First-principles data

DFT-r2SCAN predicts that V6CrMn (No. 38) has a magnitude of C_Q(Mn) of 4.84 MHz and a highest nuclear quadrupole resonance frequency of manganese of 1.43 MHz.

r2SCAN+rVV10 predicts that TlAgZrCl6 (No. 163) has an energy separation between the two highest valence bands of 0.03 eV.

DFT-r2SCAN gives MgNiIn3 (No. 11) a second-order elastic constant C44 of 37.5 GPa, a second-order elastic constant C55 of 29.8 GPa, a second-order elastic constant C66 of 19.3 GPa, a second-order elastic constant C15 of 2.5 GPa, a second-order elastic constant C25 of -5.1 GPa and a second-order elastic constant C35 of 12.4 GPa.

DFT-r2SCAN predicts that Y3Mg3Pt2Cu (No. 189) has an imaginary dielectric function ε_2 (interband only) at 0.5 eV of 78, an imaginary dielectric function ε_2 (interband only) at 0.75 eV of 63, an imaginary dielectric function ε_2 (interband only) at 1 eV of 37, an imaginary dielectric function ε_2 (interband only) at 1.25 eV of 27, an imaginary dielectric function ε_2 (interband only) at 1.5 eV of 14 and an imaginary dielectric function ε_2 (interband only) at 2 eV of 19.

DFT-r2SCAN gives NiCuAl (No. 62) a mean Bader atomic volume of nickel of 15.1 Å^3, a mean Bader atomic volume of copper of 13.8 Å^3 and a mean Bader atomic volume of aluminum of 6.4 Å^3.

DFT-r2SCAN gives ScHfGa6 (P4/mmm) (remark: metallic, and in good metals electrons carry most of the heat) a carrier thermal conductivity at room temperature according to the Wiedemann–Franz law of 57 W m-1 K-1, a bulk-to-shear modulus ratio of 2.71, a longitudinal sound velocity v_L of 4.22 km s⁻¹, a speed of sound (transverse waves) of 2.10 km s⁻¹, a Debye velocity of 2.36 km s⁻¹, a Debye temperature of 274 K and a minimum lattice thermal conductivity κ_min of 0.71 W m-1 K-1.

DFT-r2SCAN predicts that Ba3SrIn2 (Pmc21) has a logarithmic volume derivative of the magnetic moment of 3.28 and an inverse volume compressibility of 16.0 GPa.

r2SCAN+U predicts that Ca2LuWO6 (No. 12) has an E(VB) − E(VB−1) in the spin channel of the valence-band maximum of 2.07 eV.

DFT-r2SCAN gives Rb3Cl2F (No. 71) an E_g (r2SCAN, no SOC) of 5.56 eV.

DFT-r2SCAN predicts that Zr3CBi (No. 63) has a mean Bader charge on zirconium atoms of 1.29 e, a mean Bader charge on carbon atoms of -2.27 e and a mean Bader charge on bismuth atoms of -1.59 e.

DFT-r2SCAN gives Cu2ZnMnS4 (No. 121) a net magnetic moment μ of 0.38 Bohr magnetons per atom.

DFT-r2SCAN gives Sc6Ru5Pt (No. 65) a reflectance at 450 nm of 38 %, a reflectance at 550 nm of 42 %, a reflectance at 633 nm of 41 % and a reflectance at 650 nm of 41 %.